{"compound": "Mo3Nb", "space_group": "Cmmm, orthorhombic", "method": "GGA-PBEsol", "density of states within about 0.2 eV of the Fermi energy [states/eV per atom]": 0.492, "avg. Fermi velocity vF [10⁵ m/s]": 7.068, "polycrystalline shear modulus in the Voigt-Reuss-Hill approximation [GPa]": 110.5, "VRH-averaged elastic modulus E [GPa]": 289.8, "isotropic Poisson ratio (VRH)": 0.311, "longitudinal acoustic velocity (polycrystalline average) [km/s]": 6.348}
{"compound": "rock-salt scandium arsenide", "space_group": "Fm-3m, cubic", "system": "under biaxial strain of -2% in the (001) plane", "method": "r²SCAN", "density of states within about 0.2 eV of the Fermi energy [states/eV per atom]": 0.109, "ħω_p (directional average) [eV]": 2.757, "free-carrier plasma energy in the ab plane [eV]": 2.795, "Drude plasma energy ħω_p along the c axis [eV]": 2.679, "ρ0λ averaged over transport directions [10⁻¹⁶ Ω m²]": 48.90, "in-plane ρλ product [10⁻¹⁶ Ω m²]": 47.84}